Computed values

A Zn atom (bonded to 3 O; 3.01 Å from the defect) at interstitial H (charge +1; as a hydroxyl; nearest metals In at 2.8 Å, In at 2.8 Å, Ga at 2.8 Å, In at 2.9 Å and Ga at 2.9 Å) in low-density a-InGaZnO₄ (ρ = 4.75 g/cm³) was studied in DFT (r2SCAN) (remark: such values missed their lab check; a learned potential made the glass), where its quadrupole coupling C_Q of ⁶⁷Zn equals 50.3 MHz and its field-gradient asymmetry η equals 0.70.
A C atom (bonded to 3 H and C) of intact adsorbed EtSH on dried amorphous SiO2, with strained, exposed Si and 1.4 free OH per nm² (coverage 0.69 per nm²) was studied in r2SCAN on r2SCAN+rVV10 geometries (remark: one small patch, and a learned potential made the glass; the surface is metastable, as it has a lower form; at best metastable, as a reacted form is lower), where its Bader charge of C (ground state) equals -0.01 e, its Bader charge of C (with the core hole, counting its charge) equals -1.13 e and its adsorbate's gain of Bader electrons with the core hole (which overstates the charge transfer) equals 0.08.
Within ωB97M-V/SMD//B3LYP-D4 with no outer waters and a literature proton hydration energy, the aqueous half-reaction [MoF(OH)3(H2O)2] + e⁻ ⇌ [MoF(OH)3(H2O)2]⁻ (remark: this method missed its lab check; the method's mean absolute error on like measurements is 0.49 V) is found to have a standard reduction potential vs SHE of -0.84 V.
An O atom (bonded to 2 In and 2 Zn; 2.72 Å from the defect) at an O vacancy (charge 0; the missing O was bonded to 2 In, 1 Ga and 1 Zn; nearest metals Ga at 1.7 Å, In at 2.0 Å, In at 2.2 Å, Zn at 2.2 Å and Zn at 3.1 Å) in amorphous 2:1:1 indium-gallium-zinc oxide was studied in HSE06 on r2SCAN geometries (remark: such values missed their lab check; a learned potential made the glass; it may ionize in a larger cell), where its quadrupole coupling C_Q of ¹⁷O equals -1.58 MHz.
The reaction [C2H5O]* + HfI4 → I* + [C2H5O]HfI3 at a full inhibitor layer of ethanol (bound by EtOH → C2H5O* + ½ H2; 5.7 per nm²) on Ru (0001), bare (lateral cell area: 1.57 nm²) was studied in rev-vdW-DF2//r2SCAN+rVV10 (remark: not checked against measurements; the separated products may be too high), where its reaction energy (from the separated reactants to the separated products) equals -0.79 eV.
Within transition-state theory on rev-vdW-DF2//r2SCAN+rVV10, Mo(C6H6)2 adsorbed on a full inhibitor layer of aniline (bound by aniline → C6H6N* + ½ H2; 2.6 per nm²) on bare Mo(110) (1.54 nm² cell) (remark: not checked against measurements; a structure isn't fully relaxed; with estimated vibrations) is found to have a Arrhenius activation energy of molecular desorption (250 °C) of 0.43 eV, a log10 of the rate constant of molecular desorption in s⁻¹ (150 °C) of 11.3, a log10 of the rate constant of molecular desorption in s⁻¹ (250 °C) of 12.3 and a log10 of the rate constant of molecular desorption in s⁻¹ (350 °C) of 12.9.
Within RPBE on rescaled rev-vdW-DF2 geometries, the B_Mo defect 3.1 Å beneath the Si-terminated surface of tetragonal MoSi₂(112) (B moves off-site on relaxation) (remark: the same calculation in rev-vdW-DF2 missed its lab check on pure metals; a host atom moved far off its site; metastable, as the impurity lies lower away from the site) is found to have a substitution energy (B taken from gaseous BH3 minus 3/2 H2, Mo returned to solid Mo) of 2.83 eV.
The reaction Ru(tmm)(CO)3 → Ru(CO)3* + tmm* (Ru(tmm)(CO)3 = tricarbonyl(trimethylenemethane)ruthenium) at a full inhibitor layer of butanethiol (bound by BuSH → C4H9S* + ½ H2; 6.1 per nm²) on Cu (111), bare (lateral cell area: 1.48 nm²) was studied in optB88-vdW//r2SCAN+rVV10 (remark: not checked against measurements; a surface atom is drawn up, over an unknown barrier; from a constrained structure, not a true saddle; its electronic state is in doubt), where its transition-state energy (relative to the separated reactants) equals 4.23 eV, its activation barrier (from the adsorbed state) equals 4.67 eV and its shift of the transition-state energy by the inhibitor (inhibited less uninhibited surface, each at its best site) equals 4.33 eV.
Within r2SCAN-D4//ωB97X-D3(BJ), gaseous NbO⁺ (triplet, cation of: niobium monoxide) (remark: the singlet is spin-contaminated, so the true gap is probably about twice this) is found to have an electronic energy of the singlet relative to the triplet of 0.08 eV.
the reaction SiCH3* → CH3* + Si* on Ni/Si-terminated NiSi(111) was studied in r2SCAN+rVV10//rev-vdW-DF2 (remark: not checked against measurements), where its reaction energy (each species adsorbed separately) equals -0.33 eV.
Within DFT (PBEsol), Sc3NiSi3 [C2/m] (r2SCAN structure, axes b < a < c) is found to have a mean Fermi velocity of 2.83 ×10⁵ m/s.
a regular Al-O bond near the interface of Al2O3 on cation-terminated In0.5Ga0.5As(001) (1.3 Å into the amorphous Al2O3 from interface 1, the upper cation-terminated (001) face of In0.5Ga0.5As against Al2O3, total charge 0, reaction: among the atoms of Al-O + H2, a step that breaks Ga-O, O-Al, O-Al and H-H and forms Ga-H, In-O and O-H) was studied in r2SCAN+rVV10 + transition-state theory with a kT/h prefactor (remark: one path at one site in one model; a more direct path may be much lower; not checked against measurements), where its log10 of the zero-point-corrected reverse rate per second (at 125 °C) equals 1.5 and its log10 of the zero-point-corrected reverse rate per second (at 400 °C) equals 6.4.
The reaction Y-O + H2O → Y-OH + H-O of one molecule with one Y-O bond in Y₂O₃ in the amorphous state (at one 2.27 Å bond picked for a low product and as typical, with the attacked Y bonded to 7 O, and the leaving O to 4 Y at angles of 93°, 123° and 133° to the bond, before the molecule comes) was studied in r2SCAN+rVV10 (remark: a learned potential made the glass), where its Bader charge of the attacked Y equals 2.25 e and its Bader charge of the leaving O equals -1.45 e.
NaAuGe [Imm2] (r2SCAN structure, axes a < b < c) was studied in LAK, where its ballistic conductance per area (across the (111) plane) equals 0.440 ×10¹⁵ S/m².
Within r2SCAN+rVV10, tBuOH adsorbed on bare monoclinic HfO2(-111) (coverage 0.76 per nm², intact) (remark: at best metastable, as a reacted form is lower in r2SCAN+rVV10) is found to have a deformation energy of the surface of 0.53 eV, a deformation energy of the adsorbate of 0.21 eV, an interaction energy of the deformed adsorbate and surface of -2.44 eV and a nonlocal dispersion term of the adsorption energy of -0.43 eV.
ytterbium-doped wurtzite GaN (4.17% of cation sites) (stress-free, Ga₄₆Yb₂N₄₈ SQS supercell, one configuration) was studied in hybrid DFT (HSE06) (remark: not checked against measurements), where its static permittivity perpendicular to c (at fixed strain) equals 9.43 and its static permittivity along c (at fixed strain) equals 10.55.
A Bi substitutional on Al in sapphire (aluminum(III) oxide) was studied in DD-RSH-CAM, where its distance from the Bi atom to its nearest neighbour, O (charge +2) equals 1.98 Å, its displacement of the Bi atom from the lattice site (charge +2) equals 0.06 Å, its distance from the Bi atom to its nearest neighbour, O (charge +1) equals 2.06 Å, its displacement of the Bi atom from the lattice site (charge +1) equals 0.22 Å, its distance from the Bi atom to its nearest neighbour, O (charge 0) equals 2.13 Å and its displacement of the Bi atom from the lattice site (charge 0) equals 0.34 Å.
Within HSE06//r2SCAN+rVV10, the reaction HCl(g) → HCl(surface, split or whole) on Si(111) with a full top-site H termination (one H per top Si atom) after adsorbing 2.6 HCl per nm² (lateral cell area of 1.15 nm²) (remark: r2SCAN+rVV10 missed its lab check on metals; a rebuilt layer, which a real surface needn't reach) is found to have a mean reaction energy (from zero up to this coverage) of -0.38 eV and a mean reaction energy (from 1.7 per nm² up to this coverage) of -0.93 eV.
MoCl5 adsorbed on a full inhibitor layer of HCOOH (bound by HCOOH + NH2* → CHO2* + NH3; 4.3 per nm²) on amorphous Si3N4 with 4.3 NH2 and 4.3 NH per nm² (1.16 nm² cell, gas at 10 Pa) was studied in transition-state theory on r2SCAN+rVV10 (remark: not checked against measurements; one patch of a glass that a learned potential made; the slab has a lower form; with estimated vibrations), where its log10 of the equilibrium fractional coverage by the intact molecule, ignoring reactions (400 °C) equals -5.4.
Interstitial Li in zinc-blende InP [F-43m] was studied in r2SCAN+rVV10 with HSE06 band edges + a hydrogenic model with r2SCAN's band mass (remark: a lower state may be missing), where its transition level above valence band (+1/0) equals 1.41 eV and its transition level below conduction band (+1/0) equals 0.01 eV.
Within transition-state theory on HSE06-D3(BJ)//r2SCAN+rVV10 (no better than guessing on published processes), the initial uptake of B2H6 with no inhibitor on Si(110), with one H on each top Si atom versus amorphous SiO2 with 4.1 OH per nm² (precursor at 10 Pa) (remark: r2SCAN+rVV10 missed its lab check on sticking probabilities; first steps on ideal surfaces, not a film's selectivity; one patch of a glass that a learned potential made; the slab has a lower form; this approach missed its lab check on selectivity; uptake on H-terminated Si(110) may be too low) is found to have a log10 of the uptake rate on H-terminated Si(110) over that on SiO2 (400 °C) of -5.8, a log10 of the uptake rate on H-terminated Si(110) over that on SiO2 (500 °C) of -5.0 and a log10 of the uptake rate on H-terminated Si(110) over that on SiO2 (600 °C) of -4.3.
Within r2SCAN+rVV10//rev-vdW-DF2, the reaction Rh(EtCp)(cod)* → Rh(cyclo[CH2CH2CHCHCH2CHCHCH])(EtCp)* + H* on Rh(111) (cod: 1,5-cyclooctadiene) (remark: the same calculation in rev-vdW-DF2 missed its lab check; the slab's lower magnetic state isn't used) is found to have an activation barrier from the adsorbed reactant of 0.65 eV and an energy of the transition state relative to the gas-phase reactant of -1.31 eV.
TaNiTe2 [Pmna] (r2SCAN structure, axes c < b < a) was studied in r2SCAN + spin-orbit coupling + Boltzmann transport with a constant relaxation time (remark: the same calculation in r2SCAN missed its lab check on Hall coefficients for a constant mean free path; without dispersion, so weakly bound layers or chains may lie too far apart; so anisotropic that a polycrystal's value can lie far from the mean), where its ordinary weak-field Hall coefficient at 295 K (negative if electron-like) (field along a) equals -6.70 ×10⁻¹⁰ m³/C, its ordinary weak-field Hall coefficient at 295 K (negative if electron-like) (field along b) equals -1.40 ×10⁻¹⁰ m³/C, its ordinary weak-field Hall coefficient at 295 K (negative if electron-like) (field along c) equals -14.3 ×10⁻¹⁰ m³/C and its ordinary weak-field Hall coefficient at 295 K (negative if electron-like) (averaged over directions) equals -7.46 ×10⁻¹⁰ m³/C.
the reaction SiHBr* → SiH* + Br* on Si-terminated TaSi2(10-12) was studied in harmonic transition-state theory on optB88-vdW//rev-vdW-DF2 (remark: the same calculation in rev-vdW-DF2 missed its lab check on barriers), where its log10 of the backward rate constant in s⁻¹ (300 °C, per site at unit coverages) equals 5.2.